DFT results

According to r²SCAN-D4//ωB97X-D3(BJ), the gas-phase dissociation ZnCl2(PH3) → ZnCl(PH3) + Cl (remark: not checked against measurements) has a bond dissociation energy at 0 K of 4.50 eV.
According to B2GP-PLYP-D3(BJ)//ωB97X-D3(BJ), the gas-phase dissociation PH2(OiPr) → PH(OiPr) + H (remark: not checked against measurements) has a bond dissociation energy at 0 K of 3.16 eV.
At the r²SCAN-D4//ωB97X-D3(BJ) level, the gas-phase dissociation LaCl2(OiPr) → LaCl(OiPr) + Cl (remark: not checked against measurements) shows a bond dissociation energy at 0 K of 5.24 eV.
At the PBE0-D3(BJ)//ωB97X-D3(BJ) level, the gas-phase dissociation AlMe(nBu) → AlMe + nBu (remark: not checked against measurements) shows a bond dissociation energy at 0 K of 1.77 eV.
At the B2GP-PLYP-D3(BJ)//ωB97X-D3(BJ) level, the gas-phase dissociation SrMe2 → SrMe + CH3 (remark: not checked against measurements) shows a bond dissociation energy at 0 K of 1.87 eV.
According to ωB97M-V//ωB97X-D3(BJ), the gas-phase dissociation MoCl(NCMe) → MoCl + MeCN (NCMe: acetonitrile) (remark: not checked against measurements; a ground state's spin is unsure) has a bond dissociation energy at 0 K of 1.32 eV.
At the ωB97M-V//ωB97X-D3(BJ) level, the unimolecular decomposition of AlH2Cl(g) to AlHCl(g) and H(g) (remark: not checked against measurements) shows a bond dissociation energy at 0 K of 3.61 eV.
At the B2GP-PLYP-D3(BJ)//ωB97X-D3(BJ) level, the loss of OH from ZrCl2(OH)2 to give ZrCl2(OH) in the gas phase (remark: not checked against measurements) shows a bond dissociation energy at 0 K of 5.42 eV.
According to r²SCAN-D4//ωB97X-D3(BJ), the gas-phase dissociation SnEtCl3 → SnCl3 + C2H5 (remark: not checked against measurements) has a bond dissociation energy at 0 K of 2.45 eV.
At the CCSD(T)//ωB97X-D3(BJ) level, the gas-phase dissociation AsMe2(iPr) → AsMe(iPr) + CH3 (remark: not checked against measurements) shows a bond dissociation energy at 0 K of 2.78 eV.
According to PBE0-D3(BJ)//ωB97X-D3(BJ), the gas-phase dissociation Mo(O)Me → MoMe + O (remark: not checked against measurements) has a bond dissociation energy at 0 K of 5.80 eV.
According to CCSD(T)//ωB97X-D3(BJ), the unimolecular decomposition of InHCl2(g) to InHCl(g) and Cl(g) (remark: not checked against measurements) has a bond dissociation energy at 0 K of 3.92 eV.
According to r²SCAN-D4//ωB97X-D3(BJ), the gas-phase dissociation SnMeCl3 → SnCl3 + CH3 (remark: not checked against measurements) has a bond dissociation energy at 0 K of 2.60 eV.
According to PBE0-D3(BJ)//ωB97X-D3(BJ), the unimolecular decomposition of MgBr2(g) to MgBr(g) and Br(g) (remark: not checked against measurements) has a bond dissociation energy at 0 K of 4.00 eV.
According to r²SCAN-D4//ωB97X-D3(BJ), the gas-phase dissociation GaMe2(SiCl3) → GaMe(SiCl3) + CH3 (remark: not checked against measurements) has a bond dissociation energy at 0 K of 2.92 eV.
At the r²SCAN-D4//ωB97X-D3(BJ) level, the gas-phase dissociation NiF(acac) → Ni(acac) + F (acac: acetylacetonato) (remark: not checked against measurements) shows a bond dissociation energy at 0 K of 4.79 eV.
At the r²SCAN-D4//ωB97X-D3(BJ) level, the gas-phase dissociation ZrCp(NMe2) → Zr(NMe2) + Cp (remark: not checked against measurements; a ground state's spin is unsure) shows a bond dissociation energy at 0 K of 4.48 eV.
According to B2GP-PLYP-D3(BJ)//ωB97X-D3(BJ), the dissociation of gaseous PbCl into Pb and Cl atoms (remark: not checked against measurements; an atom's spin-orbit lowering may be too small) has a bond dissociation energy at 0 K of 3.29 eV.
According to CCSD(T)//ωB97X-D3(BJ), the gas-phase dissociation Hmmp → mmp + H (parent molecule: 1-methoxy-2-methyl-2-propanol, mmp: 1-methoxy-2-methyl-2-propoxyl radical) (remark: not checked against measurements) has a bond dissociation energy at 0 K of 4.57 eV.
At the ωB97M-V//ωB97X-D3(BJ) level, the loss of NSi2H6 from InCl2(NSi2H6) to give InCl2 in the gas phase (remark: not checked against measurements) shows a bond dissociation energy at 0 K of 3.22 eV.
According to CCSD(T)//ωB97X-D3(BJ), the unimolecular decomposition of SnClBr(g) to SnBr(g) and Cl(g) (remark: not checked against measurements) has a bond dissociation energy at 0 K of 3.85 eV.
At the PBE0-D3(BJ)//ωB97X-D3(BJ) level, the unimolecular decomposition of Si(CF3)Cl(g) to Si(CF3)(g) and Cl(g) (remark: not checked against measurements) shows a bond dissociation energy at 0 K of 4.44 eV.
At the ωB97M-V//ωB97X-D3(BJ) level, the gas-phase dissociation HfCpCl → HfCp + Cl (remark: not checked against measurements; a ground state's spin is unsure; spin-contaminated) shows a bond dissociation energy at 0 K of 5.50 eV.
At the r²SCAN-D4//ωB97X-D3(BJ) level, the gas-phase dissociation SiCpCl3 → SiCl3 + Cp (remark: not checked against measurements) shows a bond dissociation energy at 0 K of 2.89 eV.